Calculated properties

CrFe2 (Fmmm), -0.5% biaxial strain in the (001) plane
functional: GGA-PBEsol
net spin moment: 0.00 μB per atom